r²SCAN run on tungsten at the coherent interface between Ir(111) and Ru(0001), one solute atom per 0.77 nm², matched at 1:1 surface cells, rotated by 0°, Ru strained by 0.5% and 0.5% (remark: not checked against measurements; an idealized interface, with no sites tried inside the Ru) finished: ΔE_seg for the most stable segregation site, bulk Ir substitutional reference (negative = attractive) = 0.18 eV
RPBE run on Co segregated to the coincidence interface between Ir(111) and N-terminated wurtzite AlN(0001̄), one solute atom per 0.77 nm², matched at 4:3 surface cells, rotated by 30°, AlN strained by 1% and 1% (remark: not checked against measurements; an idealized interface, with no sites tried inside the AlN) finished: ΔE_seg for the most stable segregation site, bulk Ir substitutional reference (negative = attractive) = -0.14 eV